Calculated properties

compound, symmetry, functional, result
Yb2Be2NiSi2O10, P21/c, r2SCAN+U, average Yb Bader charge 2.24 e; average Be Bader charge 1.75 e; average Ni Bader charge 1.33 e; average Si Bader charge 3.32 e; average O Bader charge -1.60 e
orthorhombic Sr2In, "Pnma, orthorhombic", DFT-r2SCAN, average Sr Bader charge 1.20 e; average In Bader charge -2.40 e
monoclinic In4Ga5Sn2, "P2/m, monoclinic", DFT-r2SCAN, average In Bader charge 0.18 e; average Ga Bader charge -0.13 e; average Sn Bader charge -0.04 e
tetragonal MnFe3Pt12, "P4/mmm, tetragonal", DFT-r2SCAN, average Mn Bader charge 1.12 e; average Fe Bader charge 1.05 e; average Pt Bader charge -0.36 e